r²SCAN on r²SCAN+rVV10 geometries predicts that a surface O atom (bonded to H and Si, and to In of the adsorbate; 0.1 Å above the adsorbate-free surface's top heavy atom) beside intact adsorbed InMe2(OiPr) on α-cristobalite SiO₂(101) slab with single (Q3) silanols at a coverage of 4.9 nm⁻² (θ = 0.61 nm⁻²) (remark: at best metastable, as a reacted form is lower) has an O Bader charge (ground state) of -1.47 e and a final-state Bader charge of O, including the core-hole charge of -0.93 e.

r²SCAN gives the F(O)–Al(Ti) center in tetragonal SrTiO₃ (I4/mcm, no. 140) (charge 0, on the O site with 2 Ti at 1.96 Å and 4 Sr at 2.76 Å, atom: O with 1 Al at 1.91 Å, 1 Ti at 1.92 Å and 4 Sr at 2.72 to 2.82 Å, 1.9 Å from the defect) a net Bader charge on O in the ground state of -1.42 e and a Δq_Bader(O) relative to the pristine bulk of -0.11 e.

r²SCAN predicts that an added O atom (bonded to 1 Hf at 2.07 Å and 4 Ta at 2.16 to 2.64 Å; 0.9 Å outside the electrode's outer plane) at O on N's site (0.9 Å outside the electrode's outer plane) in a stack of amorphous HfO₂ layer between (001)-oriented TaN electrodes with an additional 4.8 oxygen atoms per square nanometre (remark: one small model of the interface; the stack has a lower, rebuilt form) has an O Bader charge (ground state) of -1.33 e.

r²SCAN on r²SCAN+rVV10 geometries gives a surface O atom (bonded to H and Zr, and to Hf of the adsorbate; 0.9 Å above the adsorbate-free surface's top heavy atom) beside intact adsorbed HfI4 on hydroxylated monoclinic ZrO2(-111), with 4.5 bridging OH per nm² (coverage 0.75 per nm²) (remark: a bond of the surface opens) an O Bader charge (ground state) of -1.31 e and a final-state Bader charge of O, including the core-hole charge of -0.87 e.

r²SCAN gives O trapped at a vacancy in Re (P63/mmc) (O next to 3 Re) a net Bader charge of oxygen of -1.01 e and an O Bader volume of 9.2 Å³.

r²SCAN gives the Zr(Hf)–Sr(Hf) center in monoclinic HfO₂ (P2₁/c, no. 14) (q = -2) a mean Bader charge on 2 O atoms at 3.1 Å from the defect centre of -1.33 e, a Bader partial charge q on one oxygen atom lying 3.4 Å from the defect center of -1.35 e, a Bader partial charge q on one oxygen atom lying 3.8 Å from the defect center of -1.36 e, a Bader partial charge q on one oxygen atom lying 3.9 Å from the defect center of -1.34 e, a Bader partial charge q on one oxygen atom lying 4.1 Å from the defect center of -1.36 e and a Bader partial charge q on one oxygen atom lying 4.2 Å from the defect center of -1.35 e.

r²SCAN on r²SCAN+rVV10 geometries gives an O atom (bonded to C and Ti) of intact adsorbed Ti(OiPr)4 on bare Ru(0001) (coverage 0.63 per nm²) an O Bader charge (ground state) of -1.15 e.

r²SCAN gives the La(Hf)–F(O) center in zircon-type HfSiO₄ (charge 0, atom: O with 1 Si at 1.60 Å, 1 Hf at 2.15 Å and 1 La at 2.30 Å, 2.3 Å from the defect) a net Bader charge on O in the ground state of -1.49 e and a Δq_Bader(O) relative to the pristine bulk of -0.01 e.